Computed values

Crystal	System	Theory	Remark	Result
an adlayer of BH on Mo(321)	1.11 nm² cell	RPBE//rev-vdW-DF2	-	mean formation energy per adsorbate (0.9 per nm², against BH3(g) and H2(g)) -1.76 eV; mean formation energy per adsorbate (2.7 per nm², against BH3(g) and H2(g)) -1.75 eV; mean formation energy per adsorbate (5.4 per nm², against BH3(g) and H2(g)) -1.72 eV; mean formation energy per adsorbate (8.1 per nm², against BH3(g) and H2(g)) -1.63 eV; mean formation energy per adsorbate (10.8 per nm², against BH3(g) and H2(g)) -1.62 eV; mean formation energy per adsorbate (13.5 per nm², against BH3(g) and H2(g)) -1.57 eV
C49-TiSi₂(021) slab (bulk axes a < c < b) with a layer of O adatoms on its Si-terminated surface	supercell area of 1.36 nm²	rev-vdW-DF2	not checked against measurements; the surface itself rearranges; lies above a mixture of thinner and denser layers in rev-vdW-DF2; may be far too high, as forms that rebuild the surface were set aside	mean formation energy per adsorbate (13.3 per nm², against O2(g)) -3.65 eV
layer of N adatoms on the Si-terminated (101̄1) surface of hexagonal MoSi₂	supercell area of 1.07 nm²	r2SCAN+rVV10//rev-vdW-DF2	not checked against measurements	mean formation energy per adsorbate (0.9 per nm², against N2(g)) -0.50 eV
Si/Ru(101̄5) adlayer system with atomic Si	supercell area of 1.35 nm²	r2SCAN+rVV10//rev-vdW-DF2	-	mean formation energy per adsorbate (14.8 per nm², against SiH4(g) and H2(g)) -1.30 eV